When a bilayer of GaSe-type GaInS2 (S-Ga-In-S from the bottom) on SnSe2 in AbC BaaB stacking (sites labeled bottom to top, uppercase for anions and lowercase for cations, strained to the same lattice parameter) is calculated with r²SCAN+rVV10 (remark: not checked against measurements), the energy relative to AbC AccA stacking is 2.36 meV per unit cell, the vertical distance between the nearest atomic planes of adjacent layers is 3.162 angstrom, the dipole potential step (upper vacuum relative to lower vacuum) is -358.6 mV, the interlayer shear mode frequency in the rigid-layer approximation is 14.3 cm-1, the interlayer breathing mode frequency in the rigid-layer approximation is 25.9 cm-1 and the interlayer electron transfer (bottom to top) is 0.40 ×10¹² cm⁻².